First-principles data

Crystal; Space group; Case; Theory; Remark; Result
dissociation of an isolated IrCl(NH2) molecule into Ir(NH2) and Cl⁻ upon capture of a free electron; -; -; ωB97M-V//ωB97X-D3(BJ); "not checked against measurements; a ground state's spin is unsure"; 0 K thermochemical limit for the reaction 0.28 eV
amorphous Si3N4 with surface densities of 4.3 NH2 and 4.3 NH per nm²; -; "reaction N-H* + Hf(NMe2)4 → N-Hf(NMe2)3* + HNMe2 (Hf(NMe2)4 = tetrakis(dimethylamido)hafnium) at a full inhibitor layer of butylamine (bound by BuNH2 → C4H11N*; 1.7 per nm²), 1.16 nm² surface unit cell"; r²SCAN+rVV10; "one patch of a glass that a learned potential made; the reference layer relaxed to a lower form; the slab has a lower form"; "atoms-in-molecules (AIM) charge of the reacting H atom at the transition state 0.48 e; atoms-in-molecules (AIM) charge of the reacting Hf atom at the transition state 2.48 e"
surface-fluorinated monoclinic HfO2(001) bearing 7.6 bridging fluorine atoms per square nanometer; -; Cl atom (bonded to Hf of the surface) of reacted SiMe3Cl (split into C3H9Si (on O) and Cl (on Hf)), θ = 0.95 nm⁻²; PBEsol ΔSCF on r²SCAN+rVV10 geometries; "not checked against measurements; one of several forms of this termination; the surface is metastable, as it has a lower form; other products may be lower"; shift in chlorine 2p3/2 binding energy from that of chlorine bonded to silicon in trimethylchlorosilane (TMCS) vapor -1.66 eV
an antiparallel bilayer of ZrSe2 sliding from AbC AcB to AbC BaC stacking; -; sites lettered from the bottom, anions in capitals; optB86b-vdW; "not checked against measurements; sensitive to the choice of valence shells"; "interlayer BE 21.52 meV/Å^2; sliding energy barrier 13.03 meV per unit cell; activation energy per unit area for layer sliding 1.062 meV/Å^2; peak interlayer shear stress τ_max 246 MPa"
c-elemental silicon; -; complex formed by the C interstitial and the N interstitial (C_{i}–N_{i}), lowest-energy configuration for each charge state; HSE06; -; "relaxation volume ΔV_rel of the -1 charge state, Fermi energy at the valence band edge 15.5 Å3; ΔV_rel (q = -1, EF = EC) 18.3 Å3; biaxial strain coefficient of the defect formation energy ((001) plane, tensile positive), lowest value over all orientations, charge state -1, Fermi energy at the valence-band edge -223 meV/%; maximum dE_f/dε over defect orientations for biaxial tensile strain in the (001) plane, q = -1, EF at the VBM 89 meV/%; strain derivative of the defect formation energy for uniaxial stress along [110] (tensile strain positive), charge state -1, EF at the VBM, minimum over defect orientations -175 meV/%; formation energy change per unit tensile strain under [110] uniaxial stress, highest value over orientations, q = -1, EF at the valence band maximum 54 meV/%"
reaction ScCp2Cl* + H* → ScCpCl* + CpH* on Sc/Si-terminated ScSi(010) (axes c < a < b); -; -; harmonic transition-state theory on rev-vdW-DF2; "this method missed its lab check on barriers; the saddle is only one stage's, and another may be higher; DFT didn't follow the whole path"; "base-10 logarithm of the per-site forward rate constant in s⁻¹ at 200 °C and unit coverages -0.7; base-10 logarithm of the per-site forward rate constant in s⁻¹ at 300 °C and unit coverages 1.8; base-10 logarithm of the per-site forward rate constant in s⁻¹ at 400 °C and unit coverages 3.5"
the gas-phase ion-pair formation e⁻ + MnI(CO) → Mn(CO)⁺ + I⁻ + e⁻; -; -; ωB97M-V//ωB97X-D3(BJ); not checked against measurements; 0 K thermochemical limit for the reaction 6.80 eV
amorphous Ga-Zn oxide (Ga:Zn = 1:5); -; O atom (bonded to 1 Ga and 3 Zn at 1.93 to 2.17 Å), defect-free, quenched sample 1; LAK on r²SCAN geometries; "such values missed their lab check; a learned potential made the glass"; NQCC C_Q for ¹⁷O 2.86 MHz
beta-Ga2O3; C2/m; N on O's site next to interstitial H, charge +1, spin 1/2, on the O site with 3 Ga at a mean 1.87 Å, about C1 symmetry, nucleus: Ga with 3 O at 1.80 to 1.94 Å and 1 N at 1.87 Å, 1.87 Å from the atom with the most spin; DD-PBE0 on HSE06 geometries; "this charge is never the stable one; the isotropic part lacks core polarization"; "Fermi contact term for ⁶⁹Ga -140 MHz; axial hyperfine coupling constant b of ⁶⁹Ga (with A∥ = a + 2b) 3.05 MHz"
the gas-phase dissociative ionization e⁻ + Ru(OMe)3 → Ru(OMe)2⁺ + OCH3 + 2 e⁻; -; -; B2GP-PLYP-D3(BJ)//ωB97X-D3(BJ); "not checked against measurements; a ground state's spin is unsure"; 0 K thermochemical limit for the reaction 10.33 eV
bare Ru(0001); -; "reaction [C6H17NSi2]H* + Ru(EtCp)2 → [C6H17NSi2]Ru(EtCp)* + EtCpH (Ru(EtCp)2 = bis(ethylcyclopentadienyl)ruthenium) at a full inhibitor layer of hexamethyldisilazane (bound by SiMe3(NHSiMe3) → Si2C6H18N* + ½ H2; 1.9 per nm²), 1.57 nm² cell, gas at 10 Pa"; transition-state theory on rev-vdW-DF2//r²SCAN+rVV10; "not checked against measurements; with estimated vibrations"; lg(k/s⁻¹) for the reaction starting from the adsorbed state, 250 °C -12.0
the reaction SiF2* → SiF* + F* on Si-terminated TaSi2(10-12); -; -; rev-vdW-DF2; the surface itself rearranges; "length of the breaking Si-F bond in the transition state 2.25 angstrom; abs(ν_imag) at the TS, rigid slab 135 cm-1; total net Bader charge of the adsorbed species in the TS geometry -0.75 e; ZPE correction to the forward barrier -0.03 eV"
the aqueous cleavage of the Si-N bond of Si(NH2)2F-NHSiH3 (a cluster model of silicon nitride) by HF; -; 1 further explicit water, etchant at 1 mol/L, associative path; ωB97M-V/SMD//B3LYP-D4; this method missed its lab check; ΔGPC relative to isolated reactants (T = 25 °C) -80.8 kJ mol⁻¹
solid Ti(dme)Cl4; -; crystal of discrete molecules packed in I-42d, 4 f.u. in the primitive cell; r²SCAN+rVV10//rev-vdW-DF2; the same calculation in rev-vdW-DF2 missed its lab check on differences between like compounds; "static sublimation energy without vibrational contributions 124.5 kJ mol⁻¹; heat of sublimation at 298 K (approximated as static energy − 2RT) 119.5 kJ mol⁻¹"
solid Ni(C7H14NS2)2 (C7H14NS2 has SMILES CCCN(CCC)C(=S)[S-]); -; molecular crystal, SG P-1, 2 f.u./primitive cell, disordered structure treated as ordered; rev-vdW-DF2; "this method missed its lab check on differences between like compounds; this functional's sublimation energies depend on the pseudopotentials"; "static sublimation energy without vibrational contributions 184.7 kJ mol⁻¹; molar enthalpy of sublimation at T = 298 K 181.4 kJ mol⁻¹; intermolecular cohesive energy (molecules fixed in their crystal conformation) 193.1 kJ mol⁻¹; intramolecular energy change on going from the crystal conformation to the relaxed gas-phase conformation -8.4 kJ mol⁻¹"
amorphous Al2O3 with 7.2 OH per nm²; -; "reaction O-H* + Mo(NtBu)2(NMe2)2 → O-Mo(NtBu)2(NMe2)* + HNMe2 (Mo(NtBu)2(NMe2)2 = bis(tert-butylimido)bis(dimethylamido)molybdenum) at a full inhibitor layer of (dimethylamino)trimethylsilane (bound by SiMe3(NMe2) + H* → SiC3H9* + C2H7N; 2.7 per nm²), less one molecule per cell,, 1.11 nm² cell"; ωB97M-V//r²SCAN+rVV10; "not checked against measurements; crowded by its periodic images; from a constrained structure, not a true saddle; one patch of a glass that a learned potential made; the slab has a lower form; the true top may be higher"; reaction barrier from the adsorbed state 0.76 eV
complexation equilibrium [TaO(OH)3(H2O)2] + H⁺ + Br⁻ ⇌ [TaBr(OH)4(H2O)] + H2O in aqueous medium; -; -; LC-ωPBE-D3(BJ)/SMD//B3LYP-D4 with no outer waters and a literature proton hydration energy; not checked against measurements, and ωB97M-V/SMD's mean absolute error on binding constants is 8.1 log units; common logarithm of the reaction equilibrium constant at 25 °C 7.3
amorphous InGaZnO4 cooled from the melt at 270 K/ps; -; "Ga atom (neighbours O at 1.81, 1.87 and 1.88 Å; H at 1.62 Å; nearest metal Zn at 2.83 Å; 1.62 Å from the defect) at an O vacancy holding one H (charge 0; as H on metal; the missing O was bonded to 2 In and 1 Ga; nearest metals Ga at 1.7 Å, In at 2.3 Å, In at 3.3 Å, Ga at 3.5 Å and Zn at 3.7 Å)"; HSE06 on r²SCAN geometries; "not checked against measurements; a learned potential made the glass; this method's Ga and In couplings were 30 to 70% too small in two measured radicals; the isotropic part lacks core polarization; this form is never the stable one in HSE06"; "Fermi contact term of the ⁶⁹Ga nucleus 55.7 MHz; ⁶⁹Ga hyperfine tensor principal component with the smallest absolute value 52.8 MHz; principal ⁶⁹Ga hyperfine coupling constant of intermediate magnitude 53.1 MHz; gallium-69 principal hyperfine parameter A of largest magnitude 61.2 MHz"
bare W(110); -; "pentakis(dimethylamido)tantalum adsorbed on a full inhibitor layer of butanethiol (bound by BuSH → C4H9* + S* + ½ H2; 2.7 per nm²), 1.48 nm² cell"; r²SCAN+rVV10; -; "shortest H···H distance between the molecule and an inhibitor 2.16 angstrom; vertical position of the precursor's Ta atom relative to the topmost non-hydrogen atom of the unperturbed layer, positive above 2.6 angstrom; net charge of the adsorbed molecule by Bader charge analysis 0.01 e"
gaseous Li(dmae); -; name: (2-dimethylaminoethoxo)lithium; PBE0-D3(BJ)//ωB97X-D3(BJ); not checked against measurements; "vertical ionisation energy (VIE) 7.51 eV; first adiabatic ionization energy 7.16 eV"
wurtzite Al0.67Sc0.33N with Lu on 4.17% of the cation sites; -; stress-free, one quasi-random Al30Sc16Lu2N48 cell; HSE06; the same calculation in r2SCAN+rVV10 missed its lab check; "εxx^∞ (x ⊥ c) 4.82; optical dielectric constant along the c-axis 5.03"
an isolated pair of neutral Ti and I atoms; -; lowest electronic state found, relative to the separate atoms; scalar-relativistic Hartree-Fock; not checked against measurements; "interatomic potential energy U(r) at r = 1.2 Å 85.55 eV; interatomic potential energy U(r) at r = 1.3 Å 59.43 eV; interatomic potential energy U(r) at r = 1.4 Å 41.91 eV; interatomic potential energy U(r) at r = 1.5 Å 29.13 eV; interatomic potential energy U(r) at r = 1.6 Å 20.08 eV; interatomic potential energy U(r) at r = 1.8 Å 8.748 eV"
gas-phase reaction Te(OtBu)2 + H2O → Te(OH)(OtBu) + tBuOH; -; -; transition-state theory on ωB97M-V; "not checked against measurements; the barrier from the reactants' complex may be much higher"; "common logarithm of the pseudo-unimolecular rate constant in s⁻¹ at 200 °C with the co-reactant at 100 Pa -4.5; common logarithm of the pseudo-unimolecular rate constant in s⁻¹ at 300 °C with the co-reactant at 100 Pa -3.3; common logarithm of the pseudo-unimolecular rate constant in s⁻¹ at 400 °C with the co-reactant at 100 Pa -2.5"
clean Si-Co-Si trilayer-terminated CoSi2(111); -; C atom (bonded to H, O and 2 C) of intact adsorbed AlMe2(OiPr), θ = 0.91 nm⁻²; RPBE ΔSCF on r²SCAN+rVV10 geometries; "not checked against measurements; at best metastable, as a reacted form is lower"; core-level C 1s binding-energy shift (relative to C bonded to H, O and 2 C in gaseous AlMe2(OiPr), after adding the adsorbate-free surface's work function) -0.65 eV